DFT results

substitutional defect Rh_W in an unsupported 2H-WSe2 sheet one monolayer thick by rev-vdW-DF2 → most stable charge state for EF at midgap 0.00 e
N-site Pd substitutional in a freestanding hexagonal BN sheet by dielectric-dependent range-separated hybrid r2SCAN → most stable charge state for EF at midgap 0.00 e, most positive thermodynamically stable charge 1 e, lowest thermodynamically stable charge state -1 e